Simulation summary

Crystal	Symmetry	Method	Result	measured
rhombohedral Cu₇La₄O₂₁Sr₃	R3	r2SCAN	mass per unit volume 6.73 g cm⁻³; formation energy with respect to competing phases 35 meV atom⁻¹; cohesion energy 5.06 eV per atom; density of states at the Fermi energy 0.22 per eV per atom	-
Mo2Ni3Si	P63/mmc	r2SCAN	mass per unit volume 9.11 g cm⁻³; cohesion energy 5.33 eV per atom; density of states at the Fermi energy 0.71 per eV per atom	-
rhombohedral InLaTe₂	R3̄m	r2SCAN+rVV10	mass per unit volume 5.77 g cm⁻³; formation energy with respect to competing phases 104 meV atom⁻¹; cohesion energy 4.17 eV per atom	-
rock-salt lithium chloride	Fm3̄m	r2SCAN	mass per unit volume 2.10 g cm⁻³; formation energy with respect to competing phases -2023 meV atom⁻¹	density 2.068 g/cm³ (single crystal, 295 K)
ThAlCN	P4/nmm	r2SCAN+rVV10	mass per unit volume 7.83 g cm⁻³; cohesion energy 6.52 eV per atom	-
monoclinic Cu₃KTe₂	C2/m	r2SCAN+rVV10	mass per unit volume 5.90 g cm⁻³; formation energy with respect to competing phases 25 meV atom⁻¹; cohesion energy 3.44 eV per atom	-
triclinic rubidium niobate	-	r2SCAN+rVV10	mass per unit volume 4.21 g cm⁻³; formation energy with respect to competing phases 20 meV atom⁻¹; cohesion energy 5.97 eV per atom	-
monoclinic Cs₂O₆TaV	P2₁	r2SCAN	mass per unit volume 5.13 g cm⁻³; cohesion energy 5.81 eV per atom	-
SrMgH4	Cmc21	r2SCAN	mass per unit volume 2.59 g cm⁻³; formation energy with respect to competing phases -6 meV atom⁻¹; cohesion energy 2.63 eV per atom	-
La2PdO2Se2	Immm	optB86b-vdW	mass per unit volume 6.66 g cm⁻³	-
Rb2Sn2O3	Pmn21	r2SCAN+rVV10	mass per unit volume 4.48 g cm⁻³; formation energy with respect to competing phases 35 meV atom⁻¹; cohesion energy 4.03 eV per atom	-
hexagonal Ni₂PdTl₃Y₃	P6̄	r2SCAN	mass per unit volume 9.73 g cm⁻³; formation energy with respect to competing phases 14 meV atom⁻¹; cohesion energy 4.06 eV per atom; density of states at the Fermi energy 0.84 per eV per atom	-
B2 thallium chloride	-	r2SCAN+rVV10	mass per unit volume 7.29 g cm⁻³; formation energy with respect to competing phases -215 meV atom⁻¹; cohesion energy 3.05 eV per atom	density 7 g/cm³ (cubic, 293 K), cohesive energy 508 kJ/mol (heats of formation)
CaCu5-type Cu₅La	P6/mmm	r2SCAN	mass per unit volume 8.13 g cm⁻³; formation energy with respect to competing phases -13 meV atom⁻¹; cohesion energy 4.04 eV per atom; density of states at the Fermi energy 0.61 per eV per atom	-
orthorhombic sodium yttrium chloride	Fddd	r2SCAN+rVV10	mass per unit volume 2.44 g cm⁻³; formation energy with respect to competing phases 21 meV atom⁻¹; cohesion energy 3.91 eV per atom	-
GdNiAl4	Cmcm	r2SCAN	mass per unit volume 5.22 g cm⁻³; formation energy with respect to competing phases -1 meV atom⁻¹; cohesion energy 4.41 eV per atom; density of states at the Fermi energy 0.32 per eV per atom	-